Calculated properties

[r²SCAN+rVV10 with HSE06 band edges] hexagonal CdSe(10-10)/monoclinic ZrO2(11-1) interface: VBM of CdSe relative to ZrO2 = 2.32 eV, CBM of CdSe relative to ZrO2 = -1.42 eV
[r²SCAN+rVV10] ErMg(110)/ZrSe2(0001): shortest nearest-neighbor distance across the interface = 2.60 Å, interface dipole (ID) = -1.52 eV